{"formula": "RhSi", "sg": "Pnma", "case": "Sc migration by the vacancy mechanism, on Rh's site, paired with a vacancy of Rh, axes b < a < c", "xc": "optB86b-vdW on r2SCAN geometries", "remark": "not checked against measurements", "solute-vacancy binding energy (positive if they attract) [eV]": 0.44}
{"formula": "amorphous InZnO_x (In/Zn = 5/1)", "case": "In atom (bonded to 4 O; to 5 O without the defect; 2.70 Å from the defect) at interstitial H (charge -1; as a hydroxyl; nearest metals In at 2.7 Å, In at 2.7 Å, In at 2.9 Å, In at 3.3 Å and In at 3.3 Å)", "xc": "DFT (r2SCAN)", "remark": "such values missed their lab check, which had only other elements; a learned potential made the glass; metals trap two of the electrons, and in HSE06 such forms are almost never as stable as charge +1; includes a lasting rearrangement of the glass", "quadrupole coupling C_Q of ¹¹⁵In [MHz]": 226, "field-gradient asymmetry η": 0.52}
{"formula": "amorphous InGaO_x (In/Ga = 1/5)", "case": "O atom (bonded to 1 In and 2 Ga; 3.06 Å from the defect) at an O vacancy holding two H (charge +2; as one H on metal and a hydroxyl; the missing O was bonded to 3 Ga; nearest metals Ga at 1.8 Å, Ga at 2.1 Å, Ga at 2.1 Å, Ga at 3.1 Å and Ga at 3.6 Å)", "xc": "HSE06 on r2SCAN geometries", "remark": "such values missed their lab check; a learned potential made the glass", "quadrupole coupling C_Q of ¹⁷O [MHz]": 5.64}
{"formula": "hydroxylated (111)-oriented slab of bixbyite In2O3 with 3.4 bridged OH groups per nm²", "case": "surface O atom (bonded to H and In, and to Ga of the adsorbate; 0.7 Å above the adsorbate-free surface's top heavy atom) beside the adsorbed product of the step O-H* + GaMe3 → O-GaMe2* + CH4, coverage = 0.56/nm2", "xc": "HSE06 ΔSCF on r2SCAN+rVV10 geometries", "remark": "its lab check passed, but had no case like this; the product may have lower forms", "core-level O 1s binding energy (from the vacuum level of the adsorbate-free surface, calibrated to one measured line) [eV]": 535.88, "core-level O 1s binding-energy shift (relative to the substrate's own line) [eV]": 2.06}
{"formula": "2H-MoS2 (P63/mmc) with I on 2.08% of the S sites (7.7×10²⁰ cm⁻³)", "case": "bulk layered crystal, periodic array of neutral dopants, at the undoped r2SCAN+rVV10 lattice, no spin-orbit coupling", "xc": "HSE06 on r2SCAN+rVV10 geometries", "remark": "not checked against measurements; its carriers are neither clearly free nor bound", "shift of the valence band edge on doping (aligned at the host's cores) [eV]": -0.010, "spectral weight kept by the valence band edge [%]": 98, "share of the valence band edge on I [%]": 0.2, "shift of the conduction band edge on doping (aligned at the host's cores) [eV]": -0.100, "spectral weight kept by the conduction band edge [%]": 80, "share of the conduction band edge on I [%]": 2.1}
{"formula": "rhombohedral perovskite LaAlO3", "case": "vanadium-for-aluminum substitution, net magnetization 0 μB (q = +2), 1 μB (q = +1)", "xc": "HSE06 + one-dimensional multiphonon theory", "remark": "the carrier changes its orbital on the way; depends on where the coupling is taken; such values missed their lab check badly, and real capture can be far faster", "direct multiphonon capture cross-section at 300 K (hole capture at charge +1) [cm²]": 1.1e-20, "direct multiphonon capture cross-section at 150 K (hole capture at charge +1) [cm²]": 2.2e-21, "direct multiphonon capture cross-section at 450 K (hole capture at charge +1) [cm²]": 3e-20, "direct multiphonon capture coefficient at 300 K (hole capture at charge +1) [cm³/s]": 7.7e-14, "activation energy of the capture cross-section near 300 K (hole capture at charge +1) [eV]": 0.06}
{"formula": "shorted metal-ferroelectric-metal structure of Pca2_1 Hf0.5Zr0.5O2(001) with Ti-terminated TiN(111) as top and bottom electrodes", "case": "8 cation planes thick, ordered alloy, rock-salt TiN strained to fit the film, abrupt single-domain model, polarization counted from cubic fluorite, with 1/2 O added and 1/2 H added for each outermost cation at its top interface", "xc": "RPBE on r2SCAN+rVV10 geometries", "remark": "not checked against measurements; such voltages were far off in lab checks, mostly with the wrong sign", "built-in voltage (top electron barrier minus bottom, at zero displacement field) [V]": 0.25}
{"formula": "the gas-phase dissociative ionization e⁻ + As(SMe)3 → As(SMe)2 + SMe⁺ (rearranged) + 2 e⁻", "xc": "CCSD(T)//ωB97X-D3(BJ)", "remark": "not checked against measurements", "thermochemical threshold energy at 0 K [eV]": 10.34}